Task: estimate the DFT-r2SCAN result for the titanium cobalt ruthenium silicide TiCoRuSi [No. 216].
Answer: mean Bader effective charge Q_B of Ti 1.42 e, mean Bader effective charge Q_B of Co -0.29 e, mean Bader effective charge Q_B of Ru -1.18 e and mean Bader effective charge Q_B of Si 0.06 e